First-principles data

HSE06 predicts that the (001) surface plane of Ag2Ga2STe3 (C2, monoclinic) (terminated by a half layer of Te over Ag, from the bulk band edges) has an electron affinity (EA) of 4.6 eV.